Relaxed structures from a DFT study of Cu on Ga's site at the Ga core of the 30° Shockley partial in GaP (F-43m)

They can include metastable forms and reference structures, such as a clean host or a free molecule. Learned potentials proposed many of the starting structures, and made any amorphous part.

The defect in the dipole's cell (CuGa287P288, charge -1, net moment 1 μB), relaxed in r2SCAN:
576
Lattice="20.6184 -18.908 0.9328 19.5518 18.908 -0.8187 0 0 15.4207" pbc="T T T"
P 12.013 9.039 -0.34
Ga 27.626 9.827 -0.274
P 16.535 5.893 -0.173
Ga 25.444 6.675 -0.183
P 18.74 9.032 -0.156
P 25.413 9.031 -0.194
Ga 14.256 9.823 -0.226
P 14.279 12.191 -0.209
P 21.074 2.74 -0.056
Ga 16.6 3.535 -0.107
Ga 23.29 3.527 -0.075
P 23.227 5.886 -0.135
Ga 18.766 6.672 -0.138
Ga 20.968 9.814 -0.147
P 20.968 12.174 -0.119
Ga 16.52 12.972 -0.135
Ga 23.191 12.959 -0.142
P 16.578 15.334 -0.063
P 23.209 15.318 -0.073
Ga 14.63 0.39 0.048
Ga 18.818 16.133 -0.028
P 12.473 -0.447 0.116
Ga 21.197 0.382 0.055
Ga 25.816 -2.758 0.246
Ga 12.496 -2.813 0.269
P 28.163 -6.68 0.398
Ga 10.32 -6.061 0.449
P 30.414 -3.464 0.405
Ga 30.402 -5.844 0.492
P 10.348 -3.748 0.453
P 8.072 -6.74 0.573
Ga 5.866 -2.792 0.695
Ga 32.678 -2.698 0.804
P 5.901 -0.417 0.846
Ga 3.751 0.419 0.93
P 39.594 -0.404 1.042
Ga 37.387 0.397 1.075
P 32.842 -0.345 1.169
P 4.056 2.769 1.155
Ga 6.332 3.533 1.23
P 6.384 5.899 1.325
Ga 33.154 3.596 1.419
P 33.198 5.948 1.471
Ga 8.639 6.657 1.501
P 9.215 -0.607 1.619
P 10.987 2.693 1.62
P 30.938 2.893 1.605
Ga 28.754 6.744 1.623
P 28.742 9.085 1.642
Ga 10.893 9.853 1.563
Ga 13.216 3.523 1.733
P 13.163 5.887 1.66
P 26.559 5.903 1.739
Ga 15.401 6.674 1.739
P 15.386 9.037 1.713
Ga 24.304 9.814 1.743
P 17.732 2.746 1.845
Ga 26.617 3.54 1.791
P 19.889 5.888 1.798
Ga 22.113 6.67 1.792
P 22.082 9.029 1.777
Ga 17.621 9.82 1.768
P 17.634 12.182 1.794
P 24.297 12.17 1.768
Ga 19.866 12.969 1.817
P 28.865 -0.397 1.93
P 24.407 2.745 1.861
Ga 19.954 3.529 1.86
P 19.912 15.33 1.89
Ga 22.139 16.13 1.88
P 15.677 -0.402 2.019
P 22.314 -0.407 2.001
Ga 11.314 0.366 1.969
Ga 17.881 0.39 1.991
Ga 24.518 0.385 1.978
P 17.996 -16.144 2.102
Ga 20.222 -15.347 2.08
P 20.232 -3.547 2.116
Ga 15.785 -2.761 2.129
Ga 22.454 -2.765 2.123
P 20.291 -12.985 2.161
Ga 15.86 -12.183 2.214
Ga 22.523 -12.2 2.176
P 15.867 -9.827 2.243
P 22.547 -9.837 2.205
Ga 18.087 -9.046 2.202
P 18.066 -6.687 2.189
P 24.774 -6.695 2.228
Ga 20.289 -5.905 2.177
P 13.584 -3.566 2.21
P 26.968 -3.543 2.214
Ga 30.924 0.628 2.216
Ga 24.783 -9.057 2.252
Ga 13.619 -5.923 2.256
Ga 27.011 -5.904 2.298
Ga 9.198 -2.896 2.307
Ga 29.2 -2.715 2.256
P 29.278 -9.87 2.395
Ga 11.423 -9.078 2.367
P 11.414 -6.736 2.39
P 31.531 -6.674 2.45
Ga 6.962 -5.958 2.517
Ga 33.782 -5.912 2.642
P 6.976 -3.608 2.569
P 33.832 -3.548 2.712
Ga 7.211 0.378 2.657
Ga 36.097 -2.778 2.809
P 2.705 -0.408 2.85
Ga 0.513 0.402 2.893
P 36.323 -0.418 3.002
Ga 34.132 0.366 3.062
P 7.504 2.703 3.144
P 34.244 2.754 3.305
Ga 32.098 6.726 3.418
Ga 9.788 3.444 3.479
Ga 29.888 3.699 3.55
P 9.774 5.835 3.456
P 29.859 6.022 3.546
P 12.016 9.039 3.515
Ga 12.014 6.659 3.563
Ga 14.258 9.822 3.629
Ga 27.632 9.844 3.586
P 14.28 12.19 3.647
P 14.361 2.742 3.701
P 27.731 2.758 3.719
P 16.532 5.89 3.683
P 23.231 5.891 3.722
Ga 18.764 6.673 3.717
Ga 25.448 6.684 3.67
P 18.742 9.034 3.699
P 25.418 9.041 3.663
Ga 20.971 9.82 3.708
P 20.979 12.182 3.735
Ga 16.522 12.968 3.725
Ga 23.206 12.972 3.712
P 21.079 2.744 3.802
Ga 16.592 3.529 3.751
Ga 23.294 3.531 3.781
P 16.577 15.33 3.803
P 23.253 15.335 3.776
Ga 18.817 16.129 3.833
P 19.005 -0.401 3.927
P 25.612 -0.407 3.938
Ga 14.507 0.388 3.912
Ga 21.212 0.386 3.919
Ga 27.808 0.376 3.876
P 21.327 -16.139 3.999
Ga 16.899 -15.347 4.049
Ga 23.57 -15.345 4.021
Ga 19.114 -2.759 4.034
P 12.29 -0.42 3.977
P 16.961 -12.983 4.125
P 23.639 -12.983 4.105
Ga 19.183 -12.196 4.097
P 19.199 -9.833 4.127
Ga 21.427 -9.05 4.129
P 21.411 -6.69 4.113
Ga 16.952 -5.904 4.117
Ga 23.642 -5.91 4.141
P 23.588 -3.551 4.073
P 16.901 -3.547 4.06
Ga 12.446 -2.776 4.121
Ga 25.818 -2.759 4.108
Ga 25.885 -12.207 4.175
P 25.915 -9.838 4.192
Ga 14.758 -9.047 4.182
P 14.738 -6.694 4.175
P 28.171 -6.673 4.25
P 12.546 -9.841 4.269
Ga 28.16 -9.053 4.298
Ga 10.275 -5.914 4.303
Ga 30.412 -5.84 4.34
P 10.24 -3.544 4.302
P 30.439 -3.45 4.252
P 8.066 -6.714 4.433
Ga 5.933 -2.782 4.545
Ga 32.732 -2.741 4.646
P 6.141 -0.416 4.64
Ga 3.914 0.393 4.741
Ga 31.012 0.627 4.711
P 39.585 -0.41 4.919
P 33.066 -0.414 5.02
Ga 37.392 0.399 4.965
P 4.085 2.757 4.999
Ga 6.352 3.517 5.072
P 6.395 5.889 5.167
Ga 33.192 3.616 5.256
P 33.212 5.961 5.325
P 30.998 2.872 5.429
Ga 8.646 6.652 5.351
Ga 10.894 9.853 5.417
P 10.96 2.688 5.485
P 13.157 5.879 5.518
Ga 28.756 6.743 5.496
P 28.743 9.085 5.503
Ga 13.198 3.511 5.595
Ga 26.615 3.545 5.632
P 26.559 5.906 5.594
Ga 15.396 6.669 5.594
Ga 22.11 6.671 5.647
P 15.386 9.033 5.568
P 22.08 9.03 5.633
Ga 17.622 9.817 5.623
Ga 24.301 9.814 5.599
P 17.639 12.18 5.65
P 24.293 12.169 5.629
P 17.73 2.747 5.7
P 24.409 2.746 5.719
Ga 19.951 3.53 5.715
P 19.887 5.889 5.654
Ga 19.872 12.97 5.671
P 19.926 15.331 5.741
Ga 22.158 16.136 5.725
P 15.666 -0.401 5.84
P 29.088 -0.338 5.783
Ga 17.87 0.39 5.827
Ga 20.227 -15.343 5.938
P 22.322 -0.404 5.871
Ga 11.153 0.356 5.907
Ga 24.53 0.388 5.856
P 18.001 -16.141 5.96
P 20.294 -12.981 6.016
Ga 22.526 -12.193 6.032
P 18.067 -6.682 6.049
Ga 20.291 -5.901 6.035
P 13.567 -3.558 6.044
P 20.235 -3.543 5.976
Ga 15.771 -2.759 5.973
Ga 22.459 -2.762 5.983
Ga 15.873 -12.174 6.068
P 15.871 -9.82 6.102
P 22.552 -9.83 6.06
Ga 18.091 -9.04 6.06
Ga 24.79 -9.049 6.108
P 24.787 -6.684 6.082
Ga 13.612 -5.913 6.101
P 27 -3.522 6.065
Ga 29.237 -2.683 6.103
P 29.281 -9.872 6.248
Ga 11.419 -9.066 6.197
P 11.404 -6.721 6.198
Ga 27.027 -5.891 6.151
P 31.531 -6.673 6.304
Ga 9.169 -2.849 6.318
Ga 6.955 -5.952 6.386
Ga 33.785 -5.925 6.505
P 6.961 -3.611 6.457
P 33.838 -3.56 6.581
Ga 36.098 -2.775 6.676
P 2.764 -0.402 6.656
Ga 0.563 0.401 6.721
Ga 7.134 0.385 6.671
P 9.214 -0.581 6.777
P 36.306 -0.411 6.892
Ga 34.124 0.43 6.945
P 7.468 2.725 7.019
P 34.254 2.788 7.164
Ga 9.762 3.443 7.34
P 9.769 5.835 7.315
Ga 32.099 6.737 7.271
Ga 29.897 3.613 7.374
P 29.881 5.963 7.396
Ga 12.008 6.659 7.418
P 12.015 9.04 7.37
Ga 27.623 9.84 7.442
P 16.533 5.894 7.539
Ga 25.443 6.677 7.527
P 25.413 9.033 7.517
Ga 14.26 9.817 7.485
P 14.285 12.182 7.505
P 14.367 2.737 7.556
P 27.725 2.777 7.574
Ga 16.589 3.534 7.605
Ga 23.29 3.53 7.637
P 23.226 5.888 7.577
Ga 18.763 6.674 7.573
P 18.74 9.034 7.556
Ga 20.968 9.819 7.564
P 20.973 12.179 7.593
Ga 16.527 12.968 7.58
Ga 23.196 12.969 7.569
P 23.229 15.328 7.639
Ga 27.917 0.427 7.69
P 21.074 2.742 7.657
P 16.59 15.33 7.659
Ga 18.834 16.131 7.687
P 21.34 -16.14 7.85
P 12.405 -0.422 7.813
P 18.976 -0.398 7.783
P 25.706 -0.395 7.781
Ga 14.574 0.381 7.766
Ga 21.192 0.384 7.777
Ga 16.921 -15.339 7.911
Ga 23.583 -15.35 7.867
P 16.884 -3.54 7.914
P 23.609 -3.541 7.927
Ga 19.101 -2.756 7.888
P 16.968 -12.977 7.982
P 23.646 -12.986 7.953
Ga 19.191 -12.191 7.953
Ga 25.893 -12.216 8.023
P 19.206 -9.829 7.982
P 25.918 -9.844 8.045
Ga 14.75 -9.04 8.036
Ga 21.434 -9.045 7.985
P 14.723 -6.684 8.029
P 21.421 -6.684 7.967
Ga 16.941 -5.898 7.972
Ga 23.654 -5.902 7.995
Ga 12.456 -2.781 7.978
Ga 25.845 -2.754 7.963
P 12.53 -9.819 8.121
P 28.169 -6.676 8.106
P 30.424 -3.462 8.112
Ga 28.16 -9.058 8.152
Ga 10.311 -6.01 8.165
Ga 30.41 -5.853 8.2
P 10.307 -3.7 8.17
P 8.071 -6.729 8.288
Ga 5.889 -2.764 8.409
Ga 32.701 -2.767 8.502
P 5.97 -0.396 8.57
Ga 3.806 0.405 8.634
P 32.975 -0.405 8.835
P 39.636 -0.408 8.763
Ga 37.438 0.4 8.818
P 4.062 2.764 8.865
Ga 6.335 3.527 8.937
P 6.386 5.895 9.033
Ga 33.218 3.621 9.132
P 33.209 5.964 9.179
Ga 8.641 6.651 9.209
P 10.974 2.687 9.336
P 30.989 2.923 9.337
Ga 28.763 6.728 9.338
P 28.746 9.074 9.348
Ga 10.892 9.851 9.273
Ga 31.004 0.635 9.35
Ga 13.199 3.518 9.443
P 13.159 5.885 9.371
P 26.563 5.903 9.448
P 15.384 9.036 9.428
Ga 26.615 3.543 9.512
P 19.884 5.887 9.509
Ga 15.396 6.672 9.451
Ga 22.108 6.67 9.503
P 22.079 9.029 9.488
Ga 17.62 9.819 9.48
Ga 24.3 9.814 9.453
P 17.635 12.182 9.51
P 24.294 12.168 9.48
Ga 19.867 12.97 9.53
P 9.145 -0.591 9.571
P 17.723 2.745 9.555
P 24.411 2.744 9.568
Ga 19.946 3.528 9.57
P 19.918 15.331 9.607
Ga 22.149 16.132 9.591
P 15.644 -0.4 9.736
P 22.346 -0.402 9.704
P 28.988 -0.383 9.72
Ga 11.237 0.349 9.708
Ga 17.854 0.389 9.703
Ga 24.566 0.386 9.695
P 18.011 -16.139 9.821
Ga 20.237 -15.345 9.793
P 20.239 -3.542 9.822
Ga 15.765 -2.757 9.84
Ga 22.464 -2.76 9.832
P 20.299 -12.982 9.871
Ga 15.875 -12.174 9.925
Ga 22.532 -12.198 9.885
P 22.554 -9.834 9.914
Ga 18.092 -9.04 9.911
P 18.07 -6.682 9.896
P 24.786 -6.686 9.937
Ga 20.293 -5.9 9.885
P 13.559 -3.552 9.917
P 26.998 -3.528 9.93
P 15.871 -9.82 9.95
Ga 24.791 -9.053 9.961
Ga 13.606 -5.909 9.967
Ga 27.025 -5.897 10.011
Ga 29.251 -2.742 10.004
P 29.278 -9.873 10.106
Ga 11.418 -9.064 10.077
P 11.401 -6.718 10.103
Ga 9.176 -2.847 10.07
P 31.528 -6.675 10.165
Ga 6.956 -5.953 10.231
P 6.969 -3.611 10.292
Ga 33.782 -5.923 10.354
P 33.83 -3.563 10.431
Ga 36.089 -2.777 10.52
Ga 7.236 0.375 10.478
P 2.734 -0.406 10.565
Ga 0.536 0.399 10.617
P 36.296 -0.411 10.706
Ga 34.111 0.413 10.837
P 7.482 2.719 10.871
P 34.247 2.786 11.04
Ga 32.1 6.724 11.135
Ga 9.765 3.438 11.184
P 9.772 5.831 11.172
P 29.871 5.986 11.249
P 12.013 9.038 11.227
Ga 29.879 3.651 11.334
Ga 12.009 6.657 11.273
Ga 14.254 9.825 11.343
Ga 27.633 9.836 11.293
P 14.35 2.735 11.412
P 27.716 2.763 11.439
P 16.527 5.886 11.395
P 23.231 5.889 11.429
Ga 18.759 6.67 11.429
Ga 25.447 6.682 11.381
P 18.739 9.031 11.41
P 25.417 9.039 11.37
Ga 20.968 9.817 11.419
P 14.273 12.194 11.366
P 20.976 12.179 11.447
Ga 16.515 12.973 11.437
Ga 23.202 12.969 11.423
P 21.078 2.742 11.506
Ga 16.584 3.525 11.463
Ga 23.292 3.53 11.489
P 16.565 15.336 11.518
P 23.247 15.332 11.495
Ga 18.807 16.13 11.543
P 19.007 -0.402 11.622
P 25.678 -0.4 11.644
Ga 14.481 0.382 11.645
Ga 21.214 0.385 11.613
P 21.331 -16.141 11.716
Ga 23.573 -15.347 11.729
Ga 19.113 -2.759 11.738
P 12.252 -0.418 11.735
Ga 27.895 0.409 11.691
Ga 16.908 -15.34 11.768
P 16.966 -12.976 11.839
P 23.64 -12.985 11.816
Ga 19.188 -12.192 11.806
P 19.202 -9.83 11.836
Ga 21.43 -9.048 11.837
P 21.415 -6.687 11.82
Ga 16.952 -5.904 11.824
Ga 23.647 -5.907 11.85
P 16.9 -3.548 11.762
P 23.599 -3.546 11.779
Ga 12.436 -2.77 11.844
Ga 25.832 -2.757 11.828
Ga 25.885 -12.208 11.881
P 25.913 -9.84 11.902
Ga 14.758 -9.047 11.89
P 14.737 -6.693 11.877
P 12.545 -9.843 11.97
Ga 28.157 -9.056 12.007
P 28.166 -6.68 11.965
Ga 10.27 -5.913 12.034
P 30.434 -3.465 11.994
P 8.065 -6.723 12.141
Ga 30.404 -5.844 12.06
P 10.231 -3.542 12.051
Ga 5.925 -2.79 12.259
Ga 32.721 -2.698 12.349
P 6.113 -0.422 12.407
Ga 3.898 0.396 12.484
P 32.86 -0.371 12.622
P 39.559 -0.407 12.626
Ga 37.352 0.393 12.685
P 4.078 2.761 12.717
Ga 6.339 3.535 12.783
P 6.388 5.901 12.884
Ga 33.137 3.636 12.992
P 33.213 5.978 13.041
Cu 30.97 0.638 13.096
Ga 8.641 6.656 13.06
Ga 10.892 9.855 13.129
P 10.939 2.666 13.209
P 30.982 2.838 13.171
P 13.149 5.869 13.23
Ga 28.763 6.728 13.203
P 28.745 9.073 13.204
Ga 13.189 3.497 13.305
P 26.558 5.907 13.302
Ga 15.39 6.663 13.306
P 15.38 9.03 13.28
P 22.079 9.026 13.342
Ga 17.617 9.815 13.333
Ga 24.3 9.808 13.308
P 24.29 12.163 13.339
P 17.732 2.745 13.406
P 24.4 2.742 13.423
Ga 19.954 3.528 13.422
Ga 26.603 3.548 13.364
P 19.888 5.886 13.362
Ga 22.111 6.668 13.356
P 17.633 12.178 13.359
Ga 19.865 12.967 13.38
Ga 22.141 16.133 13.435
P 15.686 -0.408 13.542
Ga 17.886 0.389 13.529
Ga 24.523 0.381 13.543
P 19.913 15.329 13.451
P 22.316 -0.407 13.56
P 29.07 -0.356 13.588
P 17.992 -16.146 13.679
Ga 20.219 -15.347 13.651
P 20.288 -12.985 13.728
Ga 22.521 -12.198 13.742
Ga 20.291 -5.903 13.742
P 13.582 -3.57 13.747
P 20.234 -3.545 13.68
Ga 15.783 -2.765 13.682
Ga 22.457 -2.764 13.687
Ga 11.174 0.351 13.726
Ga 15.871 -12.168 13.782
P 15.874 -9.815 13.809
P 22.545 -9.836 13.77
Ga 24.782 -9.058 13.818
Ga 18.092 -9.039 13.768
P 18.069 -6.682 13.755
P 24.775 -6.696 13.794
Ga 13.62 -5.926 13.81
P 26.979 -3.547 13.783
Ga 29.203 -2.677 13.836
Ga 11.424 -9.085 13.906
P 11.415 -6.743 13.905
Ga 27.011 -5.904 13.865
P 29.278 -9.87 13.96
P 31.525 -6.674 14.02
Ga 6.954 -5.971 14.092
Ga 9.163 -2.894 14.081
Ga 33.77 -5.899 14.217
P 6.95 -3.626 14.172
P 33.808 -3.534 14.298
Ga 36.066 -2.759 14.383
P 2.726 -0.403 14.375
Ga 0.529 0.401 14.432
Ga 7.069 0.4 14.418
P 36.194 -0.392 14.587
Ga 33.947 0.415 14.613
P 7.457 2.732 14.731
P 9.153 -0.601 14.767
P 34.216 2.777 14.875
P 9.764 5.841 15.028
Ga 32.086 6.731 14.987
Ga 9.756 3.455 15.055
Ga 29.889 3.617 15.076
P 29.866 5.971 15.115
Ga 12.008 6.659 15.129
P 14.376 2.737 15.264
P 27.71 2.765 15.28
Ga 27.822 0.397 15.381
P 18.985 -0.401 15.486
P 25.623 -0.405 15.488
P 21.331 -16.141 15.563
Ga 16.881 -15.35 15.62
Ga 23.572 -15.346 15.578
P 23.587 -3.552 15.636
P 16.894 -3.546 15.622
Ga 19.108 -2.759 15.596
P 16.956 -12.985 15.693
P 23.639 -12.985 15.666
Ga 19.179 -12.198 15.664
Ga 25.885 -12.212 15.737
P 19.199 -9.836 15.692
Ga 21.426 -9.052 15.695
Ga 14.751 -9.047 15.747
P 14.731 -6.692 15.738
P 21.411 -6.692 15.678
Ga 16.947 -5.904 15.682
Ga 23.641 -5.912 15.705
P 12.532 -9.827 15.833
P 25.912 -9.843 15.758
Ga 28.156 -9.057 15.863
